When a surface Ti atom (bonded to 5 N, and to C of the adsorbate; 0.1 Å below the adsorbate-free surface's top heavy atom) beside the adsorbed product of the step CCTBA → CO* + C11H10Co2O5* (CCTBA dissociates at its Co-C bond) on bare TiN(100) (coverage 0.86 per nm²) is calculated with RPBE ΔSCF on r²SCAN+rVV10 geometries (remark: its lab check passed, but had no case like this; the product may have lower forms), the titanium 2p3/2 core-electron binding energy shift (ΔCEBE) from the same level in the substrate is -0.10 eV.